First-principles data

formula & space group & case & method & remark & electron effective mass m* [mₑ] \\
\hline
Na$_{2}$CuF$_{4}$ & P2$_{1}$/c & +1.5% biaxial strain in the (100) plane, other dimensions held & DFT (PBEsol) & doubtful & 4.53 \\
In3GaSe4 & P3m1 & -1% biaxial strain in the (0001) plane & PBE+D3(BJ) & - & 0.09 \\
Al$_{4}$PAs$_{3}$ & Pmm2 & +2.25% biaxial strain in the (001) plane & r²SCAN+D3(BJ) & - & 0.34 \\
MgZnO$_{2}$ & P3m1 & - & DFT (PBE) & - & 0.26 \\
lambda-tantalum pentoxide & Pbam & at 10 GPa & DFT (PBEsol) & - & 0.55 \\
TiGeSi$_{2}$O$_{8}$ & Imm2 & - & DFT (PBEsol) & - & 1.35 \\
Sr$_{3}$ReH$_{7}$ & P6$_{3}$/mmc & - & AM05 & - & 0.92 \\
KScTi$_{2}$O$_{6}$ & I-42m & - & DFT (PBE) & - & 1.26 \\